Computed values

formula; space group; method; bulk modulus [GPa]
CuHfIr; Cmcm, #63; HSE06; 188
AsBa4FSe2; P2/m, #10; PBEsol; 34